First-principles data

Formula, Case, Method, Remark, Result
anatase TiO2 with 1 Ga for Ti and 1 interstitial Li in 8 formula units, "lowest arrangement found, stress-free, space group P222, the ideal anatase cell's axes a ≤ b, single domain at 0 K and fixed strain", DFT (PBEsol), the same calculation in r2SCAN+rVV10 missed its lab check, permittivity between fields of ±1 MV/cm (along b) 78.0; polarization induced by 1 MV/cm (along b) 6.82 μC/cm²; energy density stored at 1 MV/cm (along b) 3.18 J/cm³
Ruddlesden-Popper Sr3Ti2O7, "stress-free, space group I4/mmm, the ideal Ruddlesden-Popper cell's axes a ≤ b, single domain at 0 K and fixed strain", r²SCAN+rVV10 with PBEsol's Born charges and ε∞, this method missed its lab check, permittivity between fields of ±1 MV/cm (along b) 113; polarization induced by 1 MV/cm (along b) 9.93 μC/cm²; energy density stored at 1 MV/cm (along b) 4.53 J/cm³
(001) superlattice composed of the perovskites SrTiO3 and BaZrO3, "3 and 1 cation planes in turn, stress-free, space group Pc, pseudocubic axes a ≤ b, single domain at 0 K and fixed strain", DFT (PBEsol), "the same calculation in r2SCAN+rVV10 missed its lab check; the cell is polar, so this may be a frozen ferroelectric's response; omits the quantum motion that keeps real SrTiO3 non-polar", "permittivity between fields of ±1 MV/cm (normal to the layers) 84.5; polarization induced by 1 MV/cm (normal to the layers, in the stiffer sense) 6.74 μC/cm²; energy density stored at 1 MV/cm (normal to the layers, in the stiffer sense) 3.25 J/cm³; polarization induced by 1 MV/cm (normal to the layers, in the softer sense) 8.05 μC/cm²; energy density stored at 1 MV/cm (normal to the layers, in the softer sense) 4.09 J/cm³"
Sn-substituted perovskite CaTiO3 (4 Sn on Ti sites per 8 formula units), "1 SQS cell, unstressed, sp. gr. P1, apc ≤ bpc ≤ cpc, monodomain, 0 K, const. strain", r²SCAN+rVV10 with PBEsol's Born charges and ε∞, "this method missed its lab check; the field probably drives it into or near another form; the cell is polar, so this may be a frozen ferroelectric's response; r2SCAN+rVV10 overestimates undoped CaTiO3's permittivity", "permittivity between fields of ±1 MV/cm (along a) 65.8; polarization induced by 1 MV/cm (along a, in the stiffer sense) 3.77 μC/cm²; energy density stored at 1 MV/cm (along a, in the stiffer sense) 1.75 J/cm³; polarization induced by 1 MV/cm (along a, in the softer sense) 7.70 μC/cm²; energy density stored at 1 MV/cm (along a, in the softer sense) 3.78 J/cm³"
a (110) superlattice of rutile TiO2 and HfO2, "1 and 3 cation planes in turn, stress-free, space group Pm, the ideal rutile cell's axes a ≤ b, single domain at 0 K and fixed strain", DFT (PBEsol), "the same calculation in r2SCAN+rVV10 missed its lab check; the cell is polar, so this may be a frozen ferroelectric's response; undoped rutile TiO2 comes out much too soft", permittivity between fields of ±1 MV/cm (normal to the layers) 32.3; polarization induced by 1 MV/cm (normal to the layers) 2.77 μC/cm²; energy density stored at 1 MV/cm (normal to the layers) 1.38 J/cm³
B-doped anatase TiO2 with 2 B substituting for Ti and 1 oxygen vacancy per 12 formula units, "lowest-energy configuration in the search, zero-stress geometry, symmetry P1, a ≤ b along the parent anatase axes, single-domain crystal at constant strain, 0 K", DFT (PBEsol), "the same calculation in r2SCAN+rVV10 missed its lab check; the cell is polar, so this may be a frozen ferroelectric's response", "permittivity between fields of ±1 MV/cm (along b) 36.8; polarization induced by 1 MV/cm (along b, in the stiffer sense) 3.17 μC/cm²; energy density stored at 1 MV/cm (along b, in the stiffer sense) 1.57 J/cm³; polarization induced by 1 MV/cm (along b, in the softer sense) 3.17 μC/cm²; energy density stored at 1 MV/cm (along b, in the softer sense) 1.58 J/cm³"
Ba-substituted perovskite SrTiO3 (1 Ba on Sr sites per 4 formula units), "(001) film at -3% biaxial strain, space group Cmm2, pseudocubic axes a ≤ b, single domain at 0 K and fixed strain", DFT-LDA, "the same calculation in r2SCAN+rVV10 missed its lab check; for one orientation of the dopants; the cell is polar, so this may be a frozen ferroelectric's response; omits the quantum motion that keeps real SrTiO3 non-polar", "permittivity between fields of ±1 MV/cm (normal to the film) 39.2; polarization induced by 1 MV/cm (normal to the film, in the stiffer sense) 3.21 μC/cm²; energy density stored at 1 MV/cm (normal to the film, in the stiffer sense) 1.59 J/cm³"
RP-phase Sr5Ti4O13, "(001) film at -1% biaxial strain, space group Ccce, the ideal Ruddlesden-Popper cell's axes a ≤ b, single domain at 0 K and fixed strain", r²SCAN+rVV10 with PBEsol's Born charges and ε∞, this method missed its lab check, permittivity between fields of ±1 MV/cm (normal to the film) 56.5; polarization induced by 1 MV/cm (normal to the film) 4.91 μC/cm²; energy density stored at 1 MV/cm (normal to the film) 2.44 J/cm³
anatase TiO2 with 2 W for Ti and 1 Ti vacancy in 8 formula units, "lowest arrangement found, stress-free, space group P2, the ideal anatase cell's axes a ≤ b, single domain at 0 K and fixed strain", DFT-LDA, the same calculation in r2SCAN+rVV10 missed its lab check, "permittivity between fields of ±1 MV/cm (along b) 52.4; polarization induced by 1 MV/cm (along b, in the stiffer sense) 4.08 μC/cm²; energy density stored at 1 MV/cm (along b, in the stiffer sense) 1.98 J/cm³; polarization induced by 1 MV/cm (along b, in the softer sense) 5.01 μC/cm²; energy density stored at 1 MV/cm (along b, in the softer sense) 2.58 J/cm³"
S-alloyed anatase TiO2 with 1 S on the O sublattice per 8 formula units, "stress-free, space group Cm, the ideal anatase cell's axes a ≤ b, single domain at 0 K and fixed strain", DFT-LDA, "the same calculation in r2SCAN+rVV10 missed its lab check; functionals give different space groups; the cell is polar, so this may be a frozen ferroelectric's response", permittivity between fields of ±1 MV/cm (along b) 94.0; polarization induced by 1 MV/cm (along b) 8.23 μC/cm²; energy density stored at 1 MV/cm (along b) 3.39 J/cm³
(001)-oriented TiO2/ZrO2 superlattice in the rutile structure, "3 and 1 cation planes in turn, stress-free, space group Imma, the ideal rutile cell's axes a ≤ b, single domain at 0 K and fixed strain", DFT-LDA, the same calculation in r2SCAN+rVV10 missed its lab check; undoped rutile TiO2 comes out much too soft, permittivity between fields of ±1 MV/cm (normal to the layers) 172; polarization induced by 1 MV/cm (normal to the layers) 15.13 μC/cm²; energy density stored at 1 MV/cm (normal to the layers) 7.10 J/cm³
rutile TiO2 with 2 Al for Ti and 1 O vacancy in 12 formula units, "one quasi-random cell, stress-free, space group P1, the ideal rutile cell's axes a ≤ b, single domain at 0 K and fixed strain", DFT (PBEsol), "the same calculation in r2SCAN+rVV10 missed its lab check; the cell is polar, so this may be a frozen ferroelectric's response; undoped rutile TiO2 comes out much too soft", "permittivity between fields of ±1 MV/cm (along c) 168; polarization induced by 1 MV/cm (along c, in the stiffer sense) 13.75 μC/cm²; energy density stored at 1 MV/cm (along c, in the stiffer sense) 6.24 J/cm³; polarization induced by 1 MV/cm (along c, in the softer sense) 15.76 μC/cm²; energy density stored at 1 MV/cm (along c, in the softer sense) 7.16 J/cm³"
SrSnO3 perovskite, "(111) film at 0% biaxial strain, space group Pnma, pseudocubic axes a ≤ b ≤ c, single domain at 0 K and fixed strain", r²SCAN+rVV10 with PBEsol's Born charges and ε∞, not checked against measurements, permittivity between fields of ±1 MV/cm (normal to the film) 16.9; polarization induced by 1 MV/cm (normal to the film) 1.40 μC/cm²; energy density stored at 1 MV/cm (normal to the film) 0.70 J/cm³
Al-doped rutile TiO2 with 4 Al replacing Ti and 2 O vacancies per 16 formula units, "lowest arrangement found, stress-free, space group C2/m, the ideal rutile cell's axes a ≤ b, single domain at 0 K and fixed strain", DFT (PBEsol), the same calculation in r2SCAN+rVV10 missed its lab check; undoped rutile TiO2 comes out much too soft, permittivity between fields of ±1 MV/cm (along c) 50.6; polarization induced by 1 MV/cm (along c) 4.39 μC/cm²; energy density stored at 1 MV/cm (along c) 2.18 J/cm³
rutile TiO2 with 2 Al for Ti and 1 O vacancy in 16 formula units, "lowest arrangement found, (110) film at +2% biaxial strain, space group Cm, the ideal rutile cell's axes a ≤ b, single domain at 0 K and fixed strain", DFT (PBEsol), "the same calculation in r2SCAN+rVV10 missed its lab check; the rutile cell can't hold a distortion that may lower it; for one orientation of the dopants; the cell is polar, so this may be a frozen ferroelectric's response; undoped rutile TiO2 comes out much too soft", "permittivity between fields of ±1 MV/cm (normal to the film) 51.8; polarization induced by 1 MV/cm (normal to the film, in the stiffer sense) 4.47 μC/cm²; energy density stored at 1 MV/cm (normal to the film, in the stiffer sense) 2.23 J/cm³"
rutile TiO2, "(111) film clamped to the lattice of RuO2, space group Cm, the ideal rutile cell's axes a ≤ b, single domain at 0 K and fixed strain", DFT (PBEsol), the same calculation in r2SCAN+rVV10 missed its lab check; its symmetry isn't settled; undoped rutile TiO2 comes out much too soft, "permittivity between fields of ±1 MV/cm (normal to the film) 402; polarization induced by 1 MV/cm (normal to the film, in the stiffer sense) 35.35 μC/cm²; energy density stored at 1 MV/cm (normal to the film, in the stiffer sense) 17.88 J/cm³"
Zr-substituted perovskite SrTiO3 (1 Zr on Ti sites per 4 formula units), "(111) film at 0% biaxial strain, space group P1, pseudocubic axes a ≤ b ≤ c, single domain at 0 K and fixed strain", r²SCAN+rVV10 with PBEsol's Born charges and ε∞, "this method missed its lab check; for one orientation of the dopants; seems to include a switch that may be irreversible; the cell is polar, so this may be a frozen ferroelectric's response; omits the quantum motion that keeps real SrTiO3 non-polar", "permittivity between fields of ±1 MV/cm (normal to the film) 164; polarization induced by 1 MV/cm (normal to the film, in the stiffer sense) 6.35 μC/cm²; energy density stored at 1 MV/cm (normal to the film, in the stiffer sense) 3.02 J/cm³"
SrTiO3 perovskite, "(001) film clamped to the lattice of SrVO3, space group I4cm, pseudocubic axes a ≤ b, single domain at 0 K and fixed strain", DFT-LDA, "the same calculation in r2SCAN+rVV10 missed its lab check; seems to include a switch that may be irreversible; the cell is polar, so this may be a frozen ferroelectric's response; omits the quantum motion that keeps real SrTiO3 non-polar", "permittivity between fields of ±1 MV/cm (normal to the film) 271; polarization induced by 1 MV/cm (normal to the film, in the stiffer sense) 5.94 μC/cm²; energy density stored at 1 MV/cm (normal to the film, in the stiffer sense) 2.70 J/cm³"
Dy-doped anatase TiO2 with 2 Dy substituting for Ti and 1 oxygen vacancy per 16 formula units, "lowest-energy configuration in the search, zero-stress geometry, symmetry P1, a ≤ b along the parent anatase axes, single-domain crystal at constant strain, 0 K", r²SCAN+rVV10 with PBEsol's Born charges and ε∞, "this method missed its lab check; the anatase cell is probably only metastable; functionals disagree on whether it's polar; seems to include a switch that may be irreversible; the cell is polar, so this may be a frozen ferroelectric's response", "permittivity between fields of ±1 MV/cm (along a) 73.1; polarization induced by 1 MV/cm (along a, in the stiffer sense) 4.23 μC/cm²; energy density stored at 1 MV/cm (along a, in the stiffer sense) 2.07 J/cm³; polarization induced by 1 MV/cm (along a, in the softer sense) 8.55 μC/cm²; energy density stored at 1 MV/cm (along a, in the softer sense) 2.27 J/cm³"
perovskite (SrTiO3)_4 containing 1 Sr-site La and 1 Ti-site Al, "lowest-energy configuration sampled, (001) thin film at +1% biaxial epitaxial strain, space group P1, a ≤ b in pseudocubic notation, monodomain at 0 K and constant strain", r²SCAN+rVV10 with PBEsol's Born charges and ε∞, "this method missed its lab check; for one orientation of the dopants; the cell is polar, so this may be a frozen ferroelectric's response; omits the quantum motion that keeps real SrTiO3 non-polar", "permittivity between fields of ±1 MV/cm (normal to the film) 56.7; polarization induced by 1 MV/cm (normal to the film, in the stiffer sense) 4.90 μC/cm²; energy density stored at 1 MV/cm (normal to the film, in the stiffer sense) 2.44 J/cm³"
anatase TiO2 with 1 Ba for Ti and 2 Ta for Ti in 8 formula units, "lowest arrangement found, stress-free, space group P2, the ideal anatase cell's axes a ≤ b, single domain at 0 K and fixed strain", DFT (PBEsol), the same calculation in r2SCAN+rVV10 missed its lab check, "permittivity between fields of ±1 MV/cm (along b) 39.3; polarization induced by 1 MV/cm (along b, in the stiffer sense) 2.99 μC/cm²; energy density stored at 1 MV/cm (along b, in the stiffer sense) 1.45 J/cm³; polarization induced by 1 MV/cm (along b, in the softer sense) 3.80 μC/cm²; energy density stored at 1 MV/cm (along b, in the softer sense) 1.98 J/cm³"
rock-salt MgO with 2 Be for Mg in 16 formula units, "one quasi-random cell, (111) film clamped to the lattice of NbN, space group P1, pseudocubic axes a ≤ b ≤ c, single domain at 0 K and fixed strain", DFT (PBEsol), "not checked against measurements; r2SCAN+rVV10 misses the rise in permittivity seen in real (Be,Mg)O films", permittivity between fields of ±1 MV/cm (normal to the film) 12.3; polarization induced by 1 MV/cm (normal to the film) 1.00 μC/cm²; energy density stored at 1 MV/cm (normal to the film) 0.50 J/cm³
rutile TiO2 with 1 Al for Ti and 1 Ta for Ti in 8 formula units, "lowest arrangement found, (110) film clamped to the lattice of SnO2, space group P1, the ideal rutile cell's axes a ≤ b, single domain at 0 K and fixed strain", DFT (PBEsol), "the same calculation in r2SCAN+rVV10 missed its lab check; functionals give different space groups; for one orientation of the dopants; the cell is polar, so this may be a frozen ferroelectric's response; undoped rutile TiO2 comes out much too soft", "permittivity between fields of ±1 MV/cm (normal to the film) 67.8; polarization induced by 1 MV/cm (normal to the film, in the stiffer sense) 5.47 μC/cm²; energy density stored at 1 MV/cm (normal to the film, in the stiffer sense) 2.62 J/cm³"
RP-phase Ba3Hf2O7, "stress-free, space group I4/mmm, the ideal Ruddlesden-Popper cell's axes a ≤ b, single domain at 0 K and fixed strain", DFT (PBEsol), not checked against measurements, permittivity between fields of ±1 MV/cm (along b) 40.9; polarization induced by 1 MV/cm (along b) 3.54 μC/cm²; energy density stored at 1 MV/cm (along b) 1.76 J/cm³
rutile TiO2 with 1 C for Ti in 8 formula units, "stress-free, space group Cm, the ideal rutile cell's axes a ≤ b, single domain at 0 K and fixed strain", r²SCAN+rVV10 with PBEsol's Born charges and ε∞, "this method missed its lab check; the cell is polar, so this may be a frozen ferroelectric's response; undoped rutile TiO2 comes out much too soft", permittivity between fields of ±1 MV/cm (along c) 92.5; polarization induced by 1 MV/cm (along c) 8.10 μC/cm²; energy density stored at 1 MV/cm (along c) 4.02 J/cm³
(001)-oriented TiO2/ZrO2 superlattice in the rutile structure, "2 and 1 cation planes in turn, stress-free, space group Cmcm, the ideal rutile cell's axes a ≤ b, single domain at 0 K and fixed strain", DFT-LDA, the same calculation in r2SCAN+rVV10 missed its lab check; the rutile cell can't hold a distortion that may lower it; undoped rutile TiO2 comes out much too soft, permittivity between fields of ±1 MV/cm (normal to the layers) 99.6; polarization induced by 1 MV/cm (normal to the layers) 8.73 μC/cm²; energy density stored at 1 MV/cm (normal to the layers) 4.33 J/cm³
anatase TiO2 supercell of 8 formula units with 1 La and 1 P substituting for Ti, "lowest-energy configuration in the search, zero-stress geometry, symmetry P1, a ≤ b along the parent anatase axes, single-domain crystal at constant strain, 0 K", DFT (PBEsol), the same calculation in r2SCAN+rVV10 missed its lab check; the anatase cell is probably only metastable; the anatase cell is partly reconstructed, "permittivity between fields of ±1 MV/cm (along a) 27.2; polarization induced by 1 MV/cm (along a, in the stiffer sense) 2.24 μC/cm²; energy density stored at 1 MV/cm (along a, in the stiffer sense) 1.11 J/cm³; polarization induced by 1 MV/cm (along a, in the softer sense) 2.39 μC/cm²; energy density stored at 1 MV/cm (along a, in the softer sense) 1.21 J/cm³"
GdScO3 perovskite, "film with -2% equibiaxial strain in the (001) plane, P21/m symmetry, axes apc ≤ bpc, monodomain, cell fully clamped, 0 K", DFT-LDA, not checked against measurements, permittivity between fields of ±1 MV/cm (normal to the film) 26.7; polarization induced by 1 MV/cm (normal to the film) 2.28 μC/cm²; energy density stored at 1 MV/cm (normal to the film) 1.13 J/cm³
SrTiO3 perovskite, "unstressed I4/mcm cell, pseudocubic setting a ≤ b ≤ c, monodomain, constant strain, 0 K", DFT-LDA, the same calculation in r2SCAN+rVV10 missed its lab check; functionals disagree on whether it's polar; the soft mode is very sensitive to the pseudopotentials; omits the quantum motion that keeps real SrTiO3 non-polar, permittivity between fields of ±1 MV/cm (along c) 195; polarization induced by 1 MV/cm (along c) 17.18 μC/cm²; energy density stored at 1 MV/cm (along c) 5.92 J/cm³
Hf-substituted perovskite SrTiO3 (1 Hf on Ti sites per 4 formula units), "film: (001), lattice clamped to: SrMoO3, space group: P1, axes: pseudocubic a ≤ b, single domain, 0 K, fixed strain", r²SCAN+rVV10 with PBEsol's Born charges and ε∞, "this method missed its lab check; for one orientation of the dopants; seems to include a switch that may be irreversible; the cell is polar, so this may be a frozen ferroelectric's response; omits the quantum motion that keeps real SrTiO3 non-polar", "permittivity between fields of ±1 MV/cm (normal to the film) 185; polarization induced by 1 MV/cm (normal to the film, in the stiffer sense) 4.12 μC/cm²; energy density stored at 1 MV/cm (normal to the film, in the stiffer sense) 2.03 J/cm³"
rutile modification of GeO2, "stress-free, space group P42/mnm, the ideal rutile cell's axes a ≤ b, single domain at 0 K and fixed strain", DFT (PBEsol), the same calculation in r2SCAN+rVV10 missed its lab check, permittivity between fields of ±1 MV/cm (along b) 15.8; polarization induced by 1 MV/cm (along b) 1.31 μC/cm²; energy density stored at 1 MV/cm (along b) 0.66 J/cm³
SrZrO3 perovskite, "(001)-oriented film under +1% biaxial strain, Pnma phase, pseudocubic axes with a ≤ b, single domain, constant strain, T = 0 K", DFT-LDA, not checked against measurements, permittivity between fields of ±1 MV/cm (normal to the film) 32.6; polarization induced by 1 MV/cm (normal to the film) 2.80 μC/cm²; energy density stored at 1 MV/cm (normal to the film) 1.41 J/cm³